First-principles data

DD-PBE0 on HSE06 geometries gives C on O's site in α-Al2O3 (R-3c) (charge +1, spin 1/2, about C1 symmetry, nucleus: O with 1 C at 1.56 Å and 3 Al at 1.86 to 2.06 Å, 1.56 Å from the atom with the most spin) (remark: this charge is never the stable one) an a_iso(¹⁷O) of -2.84 MHz, an anisotropic part b of the ¹⁷O hyperfine interaction (A∥ = a_iso + 2b) of -6.53 MHz, a ¹⁷O quadrupolar coupling constant CQ of -8.55 MHz and a ∫(ρ↑ − ρ↓) dV over the atom's Voronoi cell of 0.026 electrons. r²SCAN on HSE06 geometries predicts that Sn on Hf's site next to a vacancy of O in monoclinic HfO2 (P21/c) (charge -1, spin 1/2, on the O site with 3 Hf at a mean 2.08 Å, about C1 symmetry, nucleus: O with 3 Hf at 2.07 to 2.15 Å, 2.89 Å from the atom with the most spin) (remark: in a test radical the isotropic part was over 25% off the all-electron value) has an a_iso(¹⁷O) of -24.7 MHz and an anisotropic part b of the ¹⁷O hyperfine interaction (A∥ = a_iso + 2b) of -2.75 MHz. r²SCAN on HSE06 geometries predicts that As_Si–F_O in α-quartz silicon(IV) oxide (P3221) (charge +1, spin 1/2, about C1 symmetry, nucleus: O with 2 Si at 1.64 Å, 2.59 Å from the atom with the most spin) (remark: this charge is never the stable one; in a test radical the isotropic part was over 25% off the all-electron value) has an a_iso(¹⁷O) of -87.4 MHz and an anisotropic part b of the ¹⁷O hyperfine interaction (A∥ = a_iso + 2b) of -19.1 MHz. HSE gives N on O's site in HfZrO4 (Pc) (polar orthorhombic phase, Hf and Zr in alternate (001) planes, charge 0, spin 1/2, on the O site with 2 Hf and 1 Zr at a mean 2.11 Å, about C1 symmetry, nucleus: O with 2 Hf at 2.13 to 2.26 Å and 2 Zr at 2.13 to 2.28 Å, 2.84 Å from the atom with the most spin) (remark: this charge is never the stable one) an a_iso(¹⁷O) of -6.91 MHz, an anisotropic part b of the ¹⁷O hyperfine interaction (A∥ = a_iso + 2b) of -3.83 MHz, a ¹⁷O quadrupolar coupling constant CQ of -1.19 MHz, an electric field gradient asymmetry parameter of 0.60, a ∫(ρ↑ − ρ↓) dV over the atom's Voronoi cell of 0.023 electrons and an atomic s spin population ρs (PAW sphere) of 0.001 electrons. DD-PBE0 on HSE06 geometries predicts that interstitial Zr in monoclinic ZrO2 (P21/c) (charge -1, spin 1/2, about C1 symmetry, nucleus: O with 4 Zr at 2.10 to 2.30 Å, 2.21 Å from the atom with the most spin) has an a_iso(¹⁷O) of -11.4 MHz, an anisotropic part b of the ¹⁷O hyperfine interaction (A∥ = a_iso + 2b) of -3.73 MHz, a ¹⁷O quadrupolar coupling constant CQ of -0.94 MHz and a ∫(ρ↑ − ρ↓) dV over the atom's Voronoi cell of 0.051 electrons. r²SCAN on HSE06 geometries gives Ti_In–V_In in c-indium sesquioxide (charge -1, spin 1/2, on the In site with 6 O at a mean 2.18 Å and the In site with 6 O at a mean 2.19 Å, about C1 symmetry, nucleus: O with 4 In at 2.17 to 2.25 Å, 2.72 Å from the atom with the most spin) (remark: this charge is never the stable one; in a test radical the isotropic part was over 25% off the all-electron value) an a_iso(¹⁷O) of -5.32 MHz and an anisotropic part b of the ¹⁷O hyperfine interaction (A∥ = a_iso + 2b) of -9.94 MHz. DD-PBE0 on HSE06 geometries gives interstitial N in beta-Ga2O3 (C2/m) (charge +1, spin 1, about Cs symmetry, nucleus: O with 1 N at 1.22 Å and 1 Ga at 2.01 Å, 1.22 Å from the atom with the most spin) an a_iso(¹⁷O) of -32.4 MHz, an anisotropic part b of the ¹⁷O hyperfine interaction (A∥ = a_iso + 2b) of 30.0 MHz, a ¹⁷O quadrupolar coupling constant CQ of -6.24 MHz and a ∫(ρ↑ − ρ↓) dV over the atom's Voronoi cell of 0.636 electrons. PBEsol on HSE06 geometries predicts that the O_i defect in indium gallium zinc oxide (InGaZnO4) (P2/m) (Ga and Zn ordered in rows, charge +1, spin 1/2, about Cs symmetry, nucleus: O with 1 O at 1.31 Å and 2 In at 2.27 Å, part of the defect, 1.31 Å from the atom with the most spin) (remark: the state is in doubt) has an a_iso(¹⁷O) of -15.9 MHz, an anisotropic part b of the ¹⁷O hyperfine interaction (A∥ = a_iso + 2b) of -63.9 MHz, a ¹⁷O quadrupolar coupling constant CQ of 14.5 MHz and a ∫(ρ↑ − ρ↓) dV over the atom's Voronoi cell of 0.365 electrons. DD-PBE0 on HSE06 geometries predicts that the V_Ge defect in rutile germanium oxide (P42/mnm) (charge -3, spin 1/2, about C1 symmetry, nucleus: O with 2 Ge at 1.77 to 1.78 Å, 2.79 Å from the atom with the most spin) has an a_iso(¹⁷O) of -7.84 MHz, an anisotropic part b of the ¹⁷O hyperfine interaction (A∥ = a_iso + 2b) of -3.42 MHz and a ∫(ρ↑ − ρ↓) dV over the atom's Voronoi cell of 0.018 electrons. r²SCAN on HSE06 geometries predicts that Se on O's site in wurtzite ZnO (P63mc) (charge +1, spin 1/2, about C1 symmetry, nucleus: O with 4 Zn at 1.92 to 2.00 Å, 3.25 Å from the atom with the most spin) (remark: in a test radical the isotropic part was over 25% off the all-electron value) has an a_iso(¹⁷O) of -6.30 MHz and an anisotropic part b of the ¹⁷O hyperfine interaction (A∥ = a_iso + 2b) of -6.31 MHz. HSE gives V_Hf–H_i in hafnon (hafnium(IV) silicate) (charge 0, spin 1/2, about C1 symmetry, nucleus: O with 1 Si at 1.63 Å and 2 Hf at 2.11 to 2.29 Å, 2.82 Å from the atom with the most spin) (remark: this charge is never the stable one) an a_iso(¹⁷O) of -4.25 MHz, an anisotropic part b of the ¹⁷O hyperfine interaction (A∥ = a_iso + 2b) of -4.20 MHz, a ¹⁷O quadrupolar coupling constant CQ of 3.05 MHz, an electric field gradient asymmetry parameter of 0.87, a ∫(ρ↑ − ρ↓) dV over the atom's Voronoi cell of 0.021 electrons and an atomic s spin population ρs (PAW sphere) of 0.001 electrons. DD-PBE0 on HSE06 geometries predicts that the N_O defect in cassiterite (tin(IV) oxide) (charge 0, spin 1/2, about C2v symmetry, nucleus: O with 3 Sn at 2.05 to 2.08 Å, 3.21 Å from the atom with the most spin, mean of 2 alike) has an a_iso(¹⁷O) of 2.18 MHz, an anisotropic part b of the ¹⁷O hyperfine interaction (A∥ = a_iso + 2b) of 0.26 MHz, a ¹⁷O quadrupolar coupling constant CQ of 6.45 MHz and a ∫(ρ↑ − ρ↓) dV over the atom's Voronoi cell of -0.003 electrons. PBEsol on HSE06 geometries predicts that the V_O defect in hexagonal lanthanum(III) oxide (P-3m1) (charge +1, spin 1/2, on the O site with 6 La at a mean 2.73 Å, about D3d symmetry, nucleus: O with 4 La at 2.36 to 2.48 Å, 2.36 Å from the atom with the most spin, mean of 6 alike) has an a_iso(¹⁷O) of -2.04 MHz, an anisotropic part b of the ¹⁷O hyperfine interaction (A∥ = a_iso + 2b) of -0.55 MHz, a ¹⁷O quadrupolar coupling constant CQ of -0.81 MHz and a ∫(ρ↑ − ρ↓) dV over the atom's Voronoi cell of 0.033 electrons.